Computed values

A thin film exposing the (101) face of Ra₂TeH₂ (about 8 Å thick (on the ordered crystal's own axes), with I for the outermost H) was studied in mTASK, where its VBM depth below vacuum equals 3.9 eV.